[r2SCAN] SrSbO2Cl (Cmcm), at 600 K: wavenumber below which vibrational modes carry 50% of the heat current = 69 1/cm, wavenumber below which vibrational modes carry 90% of the heat current = 400 1/cm